Ti<sub>3</sub>HfO<sub>8</sub> (space group P2/c) by r2SCAN with independent particles and HSE06's gap, where absorption reaches 1 per μm (remark: by direct transitions alone, 0.14 eV above the indirect gap) => photon energy at which absorption reaches 1 per μm 4.62 eV